r2SCAN with half a core hole gives an O atom (neighbours Zn at 1.89 Å (which has 4 O), Zn at 1.90 Å (4 O), Zn at 2.05 Å (4 O), Zn at 2.05 Å (4 O)) in a-InGaZnO (In:Ga:Zn = 1:3:6) (defect-free quenched configuration #7, spectral broadening 1 eV, measured ZnO peak used as the energy calibration standard) (remark: such values missed their lab check; a learned potential made the glass) an O K-edge absorption onset at a cross section of 0.25 Mb of 532.03 eV, a centre of gravity of the oxygen K-edge X-ray absorption spectrum over 528–548 eV of 539.24 eV, a X-ray absorption peak energy Ep (O K edge, 1st of 5 peaks) of 534.2 eV, an energy of the 2nd of 5 maxima in the oxygen K-edge X-ray absorption spectrum of 536.9 eV, an O K-edge XANES peak position (peak 3 of 5) of 540.5 eV and an O K-edge XAS peak position (4th of 5 peaks) of 543.4 eV.
r2SCAN gives an unsupported (101) film with a thickness of 1.19 nm, made of Mo1 Si2 in No. 139 (12-atomic-layer slab, Si-terminated on both sides, unrelaxed spacing of 0.99 Å to the subsurface Mo layer, ordered N adlayer of 7.4 atoms/nm² on the top surface) (remark: partly reconstructed from the ideal cut) a N height above the topmost atom of the film of 0.38 angstrom, a shortest N(ads)–Si interatomic distance of 1.78 angstrom and a shortest N(ads)–Mo interatomic distance of 2.08 angstrom.
HSE06 gives an In dopant on a Sn site (In_{Sn}) in tetragonal rutile SnO2 (charge +1, spin 1, about C2v symmetry, nucleus: Sn with 6 O at 2.05 to 2.08 Å, 4.79 Å from the atom with the most spin, mean of 4 alike) a spin density integrated over the atom's Voronoi cell of 0.000 electrons and a d-projected spin magnetization within the atom's PAW sphere of 0.001 electrons.
RPBE-D3//r2SCAN+rVV10 predicts that CF2 on GaN(0001) whose topmost Ga atoms carry H at 75% occupancy (coverage 0.95 per nm², reacted: CHF2 (with H from the surface, on Ga)) (remark: not checked against measurements; the slab has an unscreened polarization field; other products may be lower) has a reactive adsorption energy relative to the gas-phase molecule (negative = exothermic) of -2.46 eV.